Crystal  Symmetry  System  Theory  Remark  Result
Hf-Mn-Fe compound Hf₄MnFe₃  P4/mmm  -  r²SCAN  -  density of states within about 0.4 eV of the Fermi level 1.009 states/eV per atom; spin polarisation near the Fermi level -42.33 %; largest spin moment on one atom 2.802 μB
ZnCdSb2P2  Pm  2 + 2 superlattice  PBEsol  -  density of states within about 0.4 eV of the Fermi level 0.345 states/eV per atom
AuCO₃  R-3c  -  PBEsol  -  density of states within about 0.4 eV of the Fermi level 0.513 states/eV per atom
silver tin phosphide (Ag₂SnP₂)  P-3m1  -  LDA  -  density of states within about 0.4 eV of the Fermi level 0.410 states/eV per atom
Sc-Cu-Ag-Sn compound ScCu₂Ag₂Sn  Imm2  SL with (m, n) = (1, 1)  r²SCAN  -  density of states within about 0.4 eV of the Fermi level 0.529 states/eV per atom
MnPdAl2  P4/mmm  -  PBEsol  -  density of states within about 0.4 eV of the Fermi level 0.491 states/eV per atom; spin polarisation near the Fermi level -40.56 %; largest spin moment on one atom 2.065 μB; magnetocrystalline anisotropy (positive for an easy axis) 0.123 meV/atom; magnetocrystalline anisotropy per volume (positive for an easy axis) 1.473 MJ/m³; orbital moment of the most magnetic element 0.025 μB
LuHfMnNi2  Pmmn  2 + 2 superlattice  PBEsol  -  density of states within about 0.4 eV of the Fermi level 1.013 states/eV per atom; spin polarisation near the Fermi level -12.73 %; largest spin moment on one atom 2.996 μB
Mn-Fe-Ir-Co compound MnFeIr₄Co₂  Pmmm  SL with (m, n) = (1, 1)  mBEEF  -  density of states within about 0.4 eV of the Fermi level 1.051 states/eV per atom; spin polarisation near the Fermi level 7.93 %; largest spin moment on one atom 3.065 μB
Ti-In compound Ti₄In  Immm  -  rSCAN  -  density of states within about 0.4 eV of the Fermi level 1.155 states/eV per atom
TaRhCuPt3  R3m  -  HSE06  -  density of states within about 0.4 eV of the Fermi level 0.512 states/eV per atom
Au-In-Sn-Bi compound Au₄In₄SnBi  P3m1  SL with (m, n) = (1, 1)  revTPSS  doubtful: differences from other cells or methods may come from unequal k-meshes, smearings or other settings  density of states within about 0.4 eV of the Fermi level 0.432 states/eV per atom
Sc-Ru-Ga compound ScRuGa  Imma  -  MS-PBEl  -  density of states within about 0.4 eV of the Fermi level 0.713 states/eV per atom
HfFeIr₂Co₂AlGa  P-4m2  SL with (m, n) = (1, 1)  r²SCAN  -  density of states within about 0.4 eV of the Fermi level 0.196 states/eV per atom; spin polarisation near the Fermi level 80.51 %; largest spin moment on one atom 3.214 μB
zeta-Ta₄C₃  R-3m  -  r²SCAN+SOC  -  density of states within about 0.4 eV of the Fermi level 0.243 states/eV per atom
Ba-Pd-Ag-Bi compound BaPdAgBi₂  P4/nmm  -  r²SCAN  -  density of states within about 0.4 eV of the Fermi level 0.366 states/eV per atom
molybdenum tungsten nitride (MoWN₂)  P-6m2  SL with (m, n) = (1, 1)  MGGAC  -  density of states within about 0.4 eV of the Fermi level 0.559 states/eV per atom